Crystal & Space group & System & measured & Method & E_vac − E_F [eV] \\
\hline
Zr (111) & Fm-3m, no. 225 & 10.3 Å thick & Zr (P63/mmc): work function 4.1 eV (thermionic emission) & PBE & 4.23 \\
Ti2CN (110) & P4/mmm, no. 123 & 12.9 Å thick & - & optB88-vdW & 3.89 \\
CrTaO4 (100) & Cmmm, no. 65 & 9.7 Å thick & - & vdW-DF-C09 & 4.86 \\
PbSn (100) & Pmma, no. 51 & 7.1 Å thick & - & PBEsol & 4.22 \\
HfTe2 & - & P dopant on a Te site (P_Te) in a sheet, site fraction 1/24 & - & PBE & 4.91 \\
RhSi (001) & P2_1/c, no. 14 & 5.1 Å thick & - & PBE & 4.57 \\
TaW2Mo2 (100) & C2/m, no. 12 & 6.5 Å thick & - & r2SCAN & 4.31 \\
B20 NiSi & P213 & (001) surface, 8.9 Å film & NiSi (Pnma): work function 4.82 eV & PBE & 4.85 \\
Fe4CoPt5 (110) & P4/mmm, no. 123 & 3.8 Å thick & - & PBEsol & 5.16 \\
ordered PtGe0.5Si0.5 (100) & Pmn2_1, no. 31 & 3.7 Å thick & - & PBE & 4.83 \\
ordered Zn0.5Cd0.5O (110) & P4/mmm, no. 123 & 9.0 Å thick & - & PBEsol & 4.70 \\
CsCl-type LiHg & Pm-3m & (110) surface, 9.2 Å film & - & r2SCAN & 3.52 \\